Computed values

At the HSEsol level, the (110) surface of CsAuC2 [P4/mmm] (6.7 Å film) shows an ionisation energy of 5.21 eV.
At the r2SCAN meta-GGA level, a film with its surfaces parallel to the (100) planes of HfZrSn$_2$S$_8$ (hafnium zirconium tin sulfide) (thickness: approx. 12 Å) shows an ionisation energy of 6.22 eV.
According to r2SCAN meta-GGA, the (100) surface of Rb2NaMnF6 [I4/mmm] (5.9 Å film) has an ionisation energy of 5.23 eV.
At the r2SCAN+D4 level, an atomically thin sheet of lanthanum iodide (LaI$_3$) [Cmcm, No. 63] (1 layer thick) shows an ionisation energy of 6.32 eV.
At the HLE17 level, the (001) surface of HfS2 [Fd-3m] (7.7 Å film) shows an ionisation energy of 7.20 eV.
According to HSEsol, a (110)-oriented surface of Sc$_4$TiO$_4$Se$_4$ [C2/m, No. 12] (slab thickness = 10.1 Å) has an ionisation energy of 6.10 eV.
At the r2SCAN meta-GGA level, Te substituting for S (site 2 of 3) in a sheet of HfPt2S3Se3 (1 in 9) shows an ionisation energy of 5.66 eV.
According to HSE06+D3, an atomically thin sheet of cadmium iodide (CdI$_2$) [R$\bar{3}$m, No. 166] (4 layers thick) has an ionisation energy of 6.98 eV.
At the r2SCAN meta-GGA level, a (110)-oriented surface of HfNH [F$\bar{4}$3m, No. 216] (slab thickness = 10.4 Å) shows an ionisation energy of 4.66 eV.
According to GAM, a (010)-oriented surface of InGa$_2$AsSb$_2$ [Cm, No. 8] (slab thickness = 8.6 Å) has an ionisation energy of 4.57 eV.
According to HSE06 hybrid DFT, a (11$\bar{2}$0)-oriented surface of InAl$_3$As$_4$ (indium aluminum arsenide) [P3m1, No. 156] (slab thickness = 4.1 Å) has an ionisation energy of 6.09 eV.
According to HISS, a (11$\bar{2}$0)-oriented surface of PdZnF$_6$ (palladium zinc fluoride) [R$\bar{3}$, No. 148] (slab thickness = 7.5 Å) has an ionisation energy of 11.36 eV.
At the DFT (PBEsol) level, a (110)-oriented surface of Al$_2$PSb [I$\bar{4}$2d, No. 122] (slab thickness = 8.2 Å) shows an ionisation energy of 5.27 eV.
According to HSE12, a (110)-oriented surface of potassium tribromide (KBr$_3$) [P$\bar{1}$, No. 2] (slab thickness = 10.9 Å) has an ionisation energy of 7.32 eV.
At the HSE06 hybrid DFT level, an atomically thin sheet of tungsten ditelluride (WTe$_2$) [P$\bar{6}$m2, No. 187] (1 layer thick) shows an ionisation energy of 4.96 eV.
At the HSEsol+SOC level, an atomically thin sheet of Hf$_2$ZrS$_3$Se$_3$ [P31m, No. 157] (1 layer thick) (remark: doubtful) shows an ionisation energy of 6.26 eV.